Simulation summary

| compound | symmetry | system | method | remark | result |
|---|---|---|---|---|---|
| hexagonal niobium disilicide (NbSi2) | P6222 | - | r²SCAN | - | average Bader charge of Nb 0.88 e; average Bader charge of Si -0.44 e |
| tetragonal (P42/nmc) Hf0.5Zr0.5O2 with Mg on 6.25% of the cation sites and Nb on 12.5% of the cation sites | - | stress-free, one quasi-random Hf13Zr13Nb4Mg2O64 cell | r2SCAN+rVV10 | the tetragonal cell is distorted, and is tetragonal only on average | average Bader charge of Nb 2.87 e; average Bader charge of Hf 2.74 e; average Bader charge of Zr 2.69 e; average Bader charge of Mg 1.77 e; average Bader charge of O -1.34 e |